[r2SCAN+rVV10] CsRbPb2Bi2 (Imm2): number of 5p electrons per cesium atom in filled states = 6.0, DOS-weighted average of E − E_VBM over occupied Cs 5p states = -9.65 eV, number of 4p electrons per rubidium atom in filled states = 6.0, DOS-weighted average of E − E_VBM over occupied Rb 4p states = -12.46 eV, number of 6s electrons per lead atom in filled states = 1.8, DOS-weighted average of E − E_VBM over occupied Pb 6s states = -7.89 eV
[r²SCAN] SrAgGa2Al (I-4m2, No. 119): number of 4d electrons per silver atom in filled states = 9.7, occupied Ag 4d band centre relative to EF = -5.15 eV, number of 4s electrons per gallium atom in filled states = 1.2, occupied Ga 4s band centre relative to EF = -6.60 eV, number of 4p electrons per gallium atom in filled states = 2.6, occupied Ga 4p band centre relative to EF = -2.47 eV
[r²SCAN] La3YAl8 (P3m1, No. 156): number of 5d electrons per lanthanum atom in filled states = 2.4, occupied La 5d band centre relative to EF = -1.97 eV, number of 4f electrons per lanthanum atom in filled states = 0.2, occupied La 4f band centre relative to EF = -1.26 eV, number of 4d electrons per yttrium atom in filled states = 2.1, occupied Y 4d band centre relative to EF = -1.78 eV
[r²SCAN] Sc2GaBi (Cmcm, No. 63): number of 3d electrons per scandium atom in filled states = 1.8, occupied Sc 3d band centre relative to EF = -1.77 eV, number of 4s electrons per gallium atom in filled states = 1.2, occupied Ga 4s band centre relative to EF = -6.39 eV, number of 4p electrons per gallium atom in filled states = 2.6, occupied Ga 4p band centre relative to EF = -2.21 eV
[r²SCAN] Cs3LaTe2O9 (P63/mmc, No. 194): number of 5s electrons per tellurium atom in filled states = 0.7, DOS-weighted average of E − E_VBM over occupied Te 5s states = -9.10 eV, number of 5p electrons per tellurium atom in filled states = 1.3, DOS-weighted average of E − E_VBM over occupied Te 5p states = -4.77 eV, number of 2p electrons per oxygen atom in filled states = 5.0, DOS-weighted average of E − E_VBM over occupied O 2p states = -1.88 eV
[r2SCAN+rVV10] Cs2TiTe2Se (P-1, No. 2): number of 5p electrons per cesium atom in filled states = 6.0, DOS-weighted average of E − E_VBM over occupied Cs 5p states = -8.05 eV, number of 3d electrons per titanium atom in filled states = 2.7, DOS-weighted average of E − E_VBM over occupied Ti 3d states = -1.67 eV, number of 5s electrons per tellurium atom in filled states = 1.8, DOS-weighted average of E − E_VBM over occupied Te 5s states = -9.71 eV
[r²SCAN] Ti3RuS6 (R-3, No. 148): number of 3d electrons per titanium atom in filled states = 2.8, occupied Ti 3d band centre relative to EF = -3.27 eV, number of 4d electrons per ruthenium atom in filled states = 7.0, occupied Ru 4d band centre relative to EF = -2.77 eV, number of 3p electrons per sulfur atom in filled states = 4.5, occupied S 3p band centre relative to EF = -4.23 eV
[r2SCAN+U] MgNi2O4 (Cm, No. 8): number of 3d electrons per nickel atom in filled states = 8.1, DOS-weighted average of E − E_VBM over occupied Ni 3d states = -3.78 eV, number of 2p electrons per oxygen atom in filled states = 5.1, DOS-weighted average of E − E_VBM over occupied O 2p states = -3.69 eV